DFT results

r²SCAN predicts that Ta3Al2C [P4132] has a density ρ of 11.50 g cm⁻³, a signed distance to the hull of all other phases (positive above) of -3 meV atom⁻¹, an atomisation energy per atom of 6.97 eV per atom and a density of states at the Fermi energy of 0.28 per eV per atom. r2SCAN, from the Fermi surface predicts that Ti3Pd2 [P4/mmm, #123] has an average plasma frequency ωp of 3.43 eV. r2SCANh gives N-phase NaNbO3 (remark: without LO-TO splitting) a top zone-centre optical mode of 935 cm-1. r2SCAN, with independent particles predicts that V6MnGe [P4/mmm, #123] has an extinction coefficient κ of the film at a wavelength of 248 nm of 3.07 and a Re(ñ) of the film at 248 nm of 1.69. As measured, Bi2Te2S (R-3m) has a density of 7.3 g/cm³ (tetradymite, natural mineral). r2SCAN+rVV10 gives tetradymite (Bi2Te2S) [R-3m, #166] a density ρ of 7.34 g cm⁻³, a signed distance to the hull of all other phases (positive above) of -11 meV atom⁻¹ and an atomisation energy per atom of 2.98 eV per atom. r²SCAN gives NiZnAl4 [P4/mcc, #124] a formation energy from the elements of -0.23 eV per atom. r²SCAN predicts that Cs3Ta(O2)4 [I-42m] has a net magnetic moment μ of 0.00 μB per atom. a learned potential, harmonic, on a structure that the potential relaxed and DFT didn't predicts that D03 Fe3Al has a MLIP-predicted lowest ω_opt(Γ) (< 0 if imaginary) of 204 cm-1, a MLIP highest zone-center phonon frequency without the non-analytical correction of 355 cm-1, a minimum phonon frequency over cell-doubling q-points with a machine-learned interatomic potential (negative values denote imaginary frequencies) of 102 cm-1, a largest imaginary phonon frequency from a machine-learning potential (given as negative, 0 if none) of 0 cm-1, a phonon ω_max (MLIP) of 369 cm-1 and an average phonon frequency from a machine-learning interatomic potential of 229 cm-1.